First-principles data

* interstitial H in a non-crystalline In-Mg-Zn mixed oxide (In:Mg:Zn = 3:1:2 by moles of metal): DFT-HSE06 (remark: a learned potential made the glass; not checked against measurements; in r2SCAN it would probably ionise first at some sites) standard deviation over sites of the lowest single-hop migration barrier for H moving between metal atoms, charge state -1 0.35 eV
* F interstitial in an amorphous In-Ga mixed oxide (In:Ga = 1:2 by moles of metal): HSE06 (relaxed in HSE06) (remark: a learned potential made the glass; not checked against measurements; a lower hop is often missed; one hop doesn't show how mobile it is) site-to-site standard deviation of the lowest single-hop migration barrier of F in charge state -1 0.40 eV
* F on O's site in amorphous In-Zn oxide (In:Zn = 1:1): HISS (remark: a learned potential made the glass; not checked against measurements; a lower hop is often missed; one hop doesn't show how mobile it is; the sites that gave a value needn't be typical) site-to-site standard deviation of the lowest single-hop migration barrier of F in charge state +1 0.69 eV